Calculated properties

Within r2SCAN+rVV10, SbSiI6Cl (P-3) is found to have a crystallographic density D<sub>x</sub> of 4.15 g/cm^3 and a cohesive energy of 2.46 eV atom⁻¹.

Within DFT (r2SCAN), Ni5 Pt4 V3 (#119) is found to have a crystallographic density D<sub>x</sub> of 13.39 g/cm^3, a ΔE vs. competing phases of -20 meV/atom, a cohesive energy of 5.40 eV atom⁻¹ and a density of states at the Fermi level of 0.72 per eV per atom.

Within hybrid DFT (HSE06), Al1 Ba2 Cu1 S4 (#82) is found to have a volume per atom of 25 Å³/atom.

Within DFT (PBE), Ce1 S1 (#225) is found to have a net magnetic moment μ of 0.0 μB per atom.